DFT results

Within rev-vdW-DF2, Al(acac)(CH$_3$)$_2$(ads) on Mo(111) (acac: acetylacetonate) is found to have an intra-adsorbate C–O bond length of 1.40 Å.